Calculated properties

1. GaMe3 adsorbed on Si(100)-(2×1), with one Br on each dimer atom, undissociated, 0.85 molecules/nm²: r2SCAN+rVV10 (remark: at best metastable, as a reacted form is lower in r2SCAN+rVV10) shortest non-bonded adsorbate Ga to surface Br distance 3.20 Å, largest change in Ga-C bond length on adsorption 0.011 Å
2. amorphous ternary oxide containing indium and zinc in a mole ratio of 2 to 1, In atom (neighbours O at 2.16, 2.23, 2.24, 2.27 and 2.29 Å; H at 1.86 Å; nearest metal Zn at 3.16 Å; 1.86 Å from the defect) at an O vacancy holding one H (charge +1; as H on metal; the missing O was bonded to 2 In and 2 Zn; nearest metals Zn at 2.2 Å, Zn at 2.3 Å, In at 2.3 Å, In at 2.6 Å and In at 3.0 Å): LAK ΔSCF on r2SCAN geometries (remark: not checked against measurements; a learned potential made the glass; without the cell's charged background, about 0.2 eV higher per unit of positive charge) core-electron binding energy shift ΔCEBE of In 3d from the In mean in the defect-free film -0.08 eV
3. chlorinated α-Al2O3(0001) (5.1 terminal Cl/nm², 5.1 bridging OH/nm²), surface Al atom (bonded to 3 O and Cl, and to N of the adsorbate; 1.9 Å below the adsorbate-free surface's top heavy atom) beside the adsorbed product of the step O-H* + SiH2(NEt2)2 → O-SiH2(NEt2)* + HNEt2, areal coverage of 0.73 per square nanometer: r2SCAN+rVV10 (remark: the product may have lower forms) Al-O bond length (min) 1.77 Å, maximum bond distance r_max(Al–O) 2.04 Å, Al-Cl bond distance 2.30 Å, Al–N bond length to the adsorbate 1.99 Å
4. gas-phase reaction InCl3 + CH3CH2OH → In(CH3CH2O)Cl2 + HCl: ωB97X-D3(BJ) reacting In-Cl bond length in reactant 1 2.28 Å, Mayer bond order (MBO) of the reactive In–Cl bond in the first reactant 1.06, q_Hirshfeld(In) in the first reactant 0.67 e, reacting H-O bond distance in reactant 2 0.96 Å, second-reactant Mayer bond order for the H–O bond that undergoes reaction 0.98
5. cubic Sc2O3 (Ia-3), diffusion of interstitial He, path: the lowest for long-range travel, charge 0: GGA-PBEsol (remark: not checked against measurements) barrier height for migration 1.05 eV, ΔV_m (> 0 if the migration barrier rises under compression) 2.2 Å3, minimum ∂E_m/∂ε_biax over orientations, (001) plane, tensile strain positive -45 meV/%, dE_m/dε for in-plane biaxial strain, (001) plane (ε > 0 in tension, max. over orientations) 5 meV/%, minimum strain derivative of the migration barrier over orientations, uniaxial stress along [110] (tensile strain positive) -42 meV/%, (∂E_m/∂ε)_max over orientations, uniaxial stress along [110], tension positive 11 meV/%
6. Ir(100) with adsorbed CH3OH: detailed balance with unit sticking on r2SCAN+rVV10//rev-vdW-DF2 (remark: the same calculation in rev-vdW-DF2 missed its lab check on binding energies) log10 k_des (s⁻¹) at 200 °C 6.9, log10 k_des (s⁻¹) at 300 °C 8.5, log10 k_des (s⁻¹) at 400 °C 9.5
7. interstitial O near the interface of amorphous HfO2 on amorphous InGa3Zn2O8, 0.2 Å into the amorphous InGa3Zn2O8 from interface 1, bonded to 1 Hf + 1 O + 1 Zn at charge 0, bonded to 1 Hf + 1 In + 1 Zn at charge -2: r²SCAN (remark: one site in one model; a metastable level in HSE06; the glass itself may hold the carrier; not converged with the cell's size; the same calculation in HSE06 missed its lab check) defect level (0/-1) above E_V of a-InGa3Zn2O8 1.11 eV
8. hydroxylated MgO(111), with 13.1 bridging OH per nm², Br atom (no bond to the surface; accepting 3 H bonds from O) of reacted HBr (split into Br (with no bond to the surface) and H (on O)), coverage 1.09 per nm²: PBEsol ΔSCF on r2SCAN+rVV10 geometries (remark: not checked against measurements; other products may be lower) Br 3d5/2 XPS chemical shift referenced to the Br atom bonded to H in the free HBr molecule -6.46 eV
9. clean Al(111), C atom (in CO; bonded to O, and to Al of the surface) of the adsorbed product of the step Ni(CO)4 → Ni(CO)3* + CO*, areal coverage of 0.91 per square nanometer: r2SCAN+rVV10 (remark: the product may have lower forms) C-O bond distance 1.15 Å, distance from adsorbate C to the bonded surface Al atom 2.01 Å, height above the topmost non-hydrogen atom of the adsorbate-free surface 2.0 Å
10. aqueous [NbO(C2H3O2)(C2H4O2)(OH)2(H2O)], distorted octahedral, singlet, ligand bound by 2 carboxyl O, protonated at carboxyl O; ligand, in any protonation state: acetate: ωB97M-V/SMD//B3LYP-D4 with no outer waters minimum Wiberg bond order between Nb and a carboxyl O of the ligand 0.21, highest Nb–O(carboxyl) Wiberg bond order 0.46, Nb–O(oxo) WBI 1.88, lowest Wiberg index between niobium and a hydroxo ligand 0.84, Nb–OH Wiberg bond order (highest value) 0.87, Nb–O(H2O) WBI 0.29
11. Co(0001) bearing 1.2 terrace F per nm², etch step *Co + *F → CoF(g) (the Co is an adatom, and takes F from the terrace), 0.84 nm² slab cell: transition-state theory on rev-vdW-DF2//r2SCAN+rVV10 (remark: not checked against measurements; the products lie above the transition state; this method's largest rise lies between other states) log10 of the rate coefficient in s⁻¹ for crossing the activation barrier from an intermediate, 25 °C 9.6, log10 of the rate coefficient in s⁻¹ for crossing the activation barrier from an intermediate, 250 °C 11.1, log10 of the rate coefficient in s⁻¹ for crossing the activation barrier from an intermediate, 600 °C 11.8
12. α-cristobalite SiO2(101) with 4.9 Q3 silanols (single Si-OH) per nm², reaction O-Mn(iPr-amd)* + NH3 → O-Mn(NH2)* + HiPr-amd (co-reactant's ligand exchange; following O-H* + Mn(iPr-amd)2 → O-Mn(iPr-amd)* + HiPr-amd; the grafted Mn is bonded to one O and one OH of the surface; iPr-amd = N,N'-diisopropylacetamidinato), in-plane supercell area 1.63 nm²: transition-state theory on HSE06-D3(BJ)//r2SCAN+rVV10 (remark: r2SCAN+rVV10 missed its lab check on barriers; a barrierless path may exist) common logarithm of the barrier-crossing frequency per free site, in s⁻¹, from the gas at 1 Torr and 200 °C 1.3, common logarithm of the barrier-crossing frequency per free site, in s⁻¹, from the gas at 1 Torr and 300 °C 1.4, common logarithm of the barrier-crossing frequency per free site, in s⁻¹, from the gas at 1 Torr and 400 °C 1.5, log10 of the rate constant in s⁻¹ from the adsorbed state at 100 °C 1.2, log10 of the rate constant in s⁻¹ from the adsorbed state at 200 °C 3.5, log10 of the rate constant in s⁻¹ from the adsorbed state at 300 °C 5.0
13. the gas-phase protolysis WO(NH2)Cl3 + NH3 → WO(NH2)2Cl2 + HCl: PW6B95-D3(BJ) on a saddle from the learned potential OrbMol-v2 (remark: not checked against measurements; DFT didn't confirm this saddle) electronic energy change from the separated reactants to the transition structure on the singlet potential energy surface 15.5 kJ mol⁻¹
14. amorphous GeSe2 network, reaction Se-Se + HCl → Se-Cl + H-Se of one molecule with one Se-Se bond, 3-bond average, typical sites: r2SCAN on r2SCAN+rVV10 geometries (remark: the same calculation in r2SCAN+rVV10 missed its lab check on reaction energies; a learned potential made the glass; many such bonds gave no path; at some sites the attacked bond doesn't fully break) overall reaction energy from the free gas molecule and guest-free glass to the product (negative if downhill) 0.82 eV
15. reactant complex of the gas-phase reaction Ru(cymene) + C6H5OH → RuH(OC6H5)(cymene), triplet; second reactant: a molecular model of a phenolic hydroxyl; surface modeled: an oxidised carbon mask, or a resist; cymene: p-cymene: PW6B95-D3(BJ)//ωB97X-D3(BJ) (ωB97X-V for some structures) (remark: not checked against measurements) enthalpy minus the summed enthalpies of the isolated reactants, all at 298 K -109.7 kJ mol⁻¹
16. a shorted capacitor of polar (Pca21) ZrO2 (001) between Ti-ended TiN(111) electrodes, 8 cation planes thick, rock-salt TiN strained to fit the film, abrupt single-domain model, polarization counted from cubic fluorite, with 1 O added for each outermost cation at its top interface, polarized away from the top interface: LDA on r2SCAN+rVV10 geometries (remark: not checked against measurements) E_⊥ in the film (normal to the film plane, negative if opposing P) -3.6 MV/cm
17. cubic GaAs (F-43m), Zn on Ga's site at the perfect screw dislocation, Burgers vector 1/2⟨110⟩, line along ⟨110⟩, core structure: glide set, reconstructed with a double period, one defect per 16.0 Å of line: r²SCAN (remark: this method missed its lab check in Si) E_b to the dislocation (q = -1, E_b > 0 attractive) 0.22 eV
18. amorphous Ga2O3, O atom (bonded to 3 Ga; 2.87 Å from the defect) at an O vacancy with one H 3.0 Å away (charge -1; as H on metal; the missing O was bonded to 3 Ga; the metals nearest to the vacant site are Ga at 1.5 Å, Ga at 1.8 Å, Ga at 2.3 Å, Ga at 3.2 Å and Ga at 3.5 Å): r²SCAN (remark: such values missed their lab check; a learned potential made the glass; metals trap two of the electrons) C_Q (e²qQ/h) of ¹⁷O 4.24 MHz, quadrupolar asymmetry parameter η_Q 0.54
19. zinc blende ZnS with Cd on 25% of the cation sites, stress-free, one quasi-random Zn36Cd12S48 cell: r²SCAN (remark: not checked against measurements) cell parameter a 5.509 Å
20. amorphous ternary oxide containing indium and zinc in a mole ratio of 1 to 3, O atom (bonded to 4 Zn at 1.93 to 1.99 Å), defect-free, melt-quenched sample 6: r²SCAN (remark: such values missed their lab check; a learned potential made the glass) C_Q (e²qQ/h) of ¹⁷O -1.68 MHz, quadrupolar asymmetry parameter η_Q 0.40
21. short-circuited TiN(111)/Al0.67Sc0.33N(0001)/TiN(111) capacitor with a wurtzite film and Ti-terminated electrodes, 8 cation planes thick, ordered alloy with zigzag chains of the rarer cation, rock-salt TiN strained to fit the film, abrupt single-domain model, with 1/3 H added for each outermost cation at its top interface: RPBE on r2SCAN+rVV10 geometries (remark: not checked against measurements; the electrode is strained by up to 5.6%; such voltages were far off in lab checks, mostly with the wrong sign) built-in voltage (Φ_Bn,top − Φ_Bn,bottom)/q at D = 0 -0.11 V
22. bismuth in place of an titanium atom in amorphous TiN, site-averaged: PBEsol on r2SCAN geometries (remark: not checked against measurements; a learned potential made the glass; some hops differ from the host atom's; only 1 site gave a value; sites were chosen for an easy hop of the host's atom) dopant–vacancy pair binding energy, adjacent Ti vacancy, positive if attractive 0.91 eV, ΔE_a vs Ti self-diffusion, vacancy hop (barrier difference − binding) -1.95 eV
23. Ge(111), with one H on each top Ge atom, band of the Mo-Cl stretch of Cl bonded to Mo (mixed with the skeletal bend at Mo bonded to Cl, Ge and two O; one mode per cell) at the reacting site after the step Ge-H* + MoO2Cl2 → Ge-MoO2Cl* + HCl, 1.2 nm² cell: r2SCAN+rVV10 (remark: the product may have lower forms) average length of the stretching bonds 2.259 Å, Cartesian interatomic force constant along the bond 16.0 eV/Å²
24. bilayer of ZrSSe (S-Zr-Se from the bottom) on GaSe midway between AbbA BcA and AbbA CaB stacking, bottom-up stacking notation, uppercase anions, strained into a commensurate 1×1 cell: optB86b-vdW (remark: not checked against measurements) potential step (top vacuum minus bottom vacuum) -95.8 mV
25. HfZrO4 (Pc), Al_Hf–Ta_Hf, polar orthorhombic phase, Hf and Zr in alternate (001) planes, charge -1, spin 1/2, about C1 symmetry, nucleus: Al with 6 O at 1.89 to 2.12 Å, part of the defect, 3.75 Å from the atom with the most spin: r2SCAN on HSE06 geometries ²⁷Al quadrupolar coupling constant 2.45 MHz, spin density integrated over the atom's Voronoi cell 0.000 electrons
26. Ru(0001) with one hcp-bound O atom per four top-layer Ru atoms (2×2 periodicity), N atom (bonded to 2 C and Mo, and to Ru of the surface; one of 2 alike) of intact adsorbed Mo(NtBu)2(NMe2)2, areal coverage of 0.57 per square nanometer: PBEsol ΔSCF on r2SCAN+rVV10 geometries (remark: not checked against measurements) core-level N 1s binding-energy shift (relative to N bonded to 2 C and Mo in gaseous Mo(NtBu)2(NMe2)2, after adding the adsorbate-free surface's work function) 0.28 eV
27. amorphous 3:1:1 indium-gallium-zinc oxide, Zn atom (bonded to 4 O at 1.92 to 2.02 Å), defect-free, melt-quenched sample 6: HSE06 on r2SCAN geometries (remark: such values missed their lab check; a learned potential made the glass) ⁶⁷Zn quadrupole coupling C_Q (eQV_zz/h) -15.1 MHz
28. W (Im-3m), randomly placed V atoms on W sites, 25.0 per 100 lattice sites: GGA-PBEsol smallest nearest-neighbour separation between vanadium atoms 2.61 Å, d_min(V–W) 2.61 Å, smallest nearest-neighbour separation between tungsten atoms 2.63 Å
29. Ga-site vacancy close to the HfO2/GaN(0001) interface, 4.2 Å into GaN from interface 2, N-face GaN (000-1) / HfO2, 4-fold N coordination: HSE (remark: one site in one model; the defect moves or rebonds away from this site) net spin magnetic moment in charge state +1 0.00 μ_B, shortest N···N separation across the vacancy, charge state +1 1.13 Å
30. clean Ti(0001), Cl atom (in Cl4Mo; bonded to Mo, and to 2 Ti of the surface) of the adsorbed product of the step MoCl5 → MoCl4* + Cl*, areal coverage of 0.84 per square nanometer: r2SCAN ΔSCF on r2SCAN+rVV10 geometries (remark: not checked against measurements; the product may have lower forms) Cl 2p3/2 binding energy shift relative to Cl bonded to H in gas-phase HCl (work function of the adsorbate-free surface added) -3.10 eV, Cl 2p3/2 BE shift, initial-state part (adsorbate-free surface WF added, reference: Cl bonded to H in gas-phase HCl) 1.03 eV, electronic relaxation part of the work-function-corrected chlorine 2p3/2 XPS shift vs. Cl attached to H in HCl vapour (Φ of the adsorbate-free surface added) -4.13 eV
31. porous OSG (SiCOH) with CH3/Si = 2/3 (Si27C18O45H54 cell), reaction Si-O + CH3OH → Si-OCH3 + H-O of one molecule with one Si-O bond, for one representative 1.61 Å Si–O bond, attacked Si coordinated by 4 O, leaving O by 2 Si, Si–O–Si angle 143°: r2SCAN+rVV10 (remark: the glass is a bond-switching model) zero-point energy correction to the pre-reaction complex energy (relative to the free gas and the empty glass) 0.04 eV, ΔE_ZPE for the reaction (starting from the free gas and the empty glass) 0.05 eV
32. reaction 13/5 Ti5Si3(s) + SiH3Cl(g) → 11/5 Ti5Si4(s) + 1/2 TiCl2(s) + 3/2 TiH2(s): r2SCAN+rVV10//rev-vdW-DF2 (remark: not checked against measurements) ΔE_el for the reaction -3.33 eV, Gibbs reaction energy at 200 °C, all gases at 1 bar each -2.18 eV, Gibbs reaction energy at 300 °C, all gases at 1 bar each -1.96 eV, Gibbs reaction energy at 400 °C, all gases at 1 bar each -1.73 eV